formula, space group, system, method, calculated energy band gap [eV]
MgSe₃Zn₂, "P3m1, no. 156", -, HSE06@PBE, 2.53
Au₂Nb (001), "I4/mmm, no. 139", 18.1 Å film, HSE06, 0.00